Simulation summary

the transition state of the gas-phase protolysis Ru(Me-amd)2(CO)2 + HCOOH → Ru(Me-amd)(HCOO)(CO)2 + HMe-amd, singlet path; HMe-amd: N,N'-dimethylacetamidine, Me-amd: N,N'-dimethylacetamidinate
functional: ωB97X-D3(BJ)
incipient H–N bond distance: 1.09 angstrom
Mayer's bond order for the nascent hydrogen-nitrogen bond: 0.72

the reactant complex of the gas-phase protolysis Sc(Me-amd)3 + N2H4 → Sc(Me-amd)2(NH2NH) + HMe-amd, singlet; HMe-amd: N,N'-dimethylacetamidine, Me-amd: N,N'-dimethylacetamidinate
functional: ωB97X-D3(BJ)
H–N distance (bond formed in the reaction): 2.12 angstrom
H-N MBO (bond formed on reaction): 0.00

an intermediate of the gas-phase protolysis SiH(N(CH3)2)3 + HBr → SiHBr(N(CH3)2)2 + HN(CH3)2, singlet, whose only reacting bonds are the old Si-N and the new H-N
functional: ωB97X-D3(BJ)
H–N distance (bond formed in the reaction): 1.09 angstrom
H-N MBO (bond formed on reaction): 0.68

transition state of the gas-phase reaction Ru(acac)2(CO) + cyclo[NHSiH2NHSiH2] → RuH(cyclo[NSiH2NHSiH2])(acac)2(CO), singlet path; second reactant: a molecular model of a silazane ring of two Si; surface modeled: silicon nitride; acac: acetylacetonate
functional: ωB97X-D3(BJ)
r(H–N) for the bond being broken: 2.30 angstrom
order of the breaking hydrogen-nitrogen bond from Mayer analysis: 0.00
incipient Ru–H bond distance: 1.51 angstrom
Mayer's bond order for the nascent ruthenium-hydrogen bond: 0.89
incipient Ru–N bond distance: 2.03 angstrom
Mayer's bond order for the nascent ruthenium-nitrogen bond: 0.66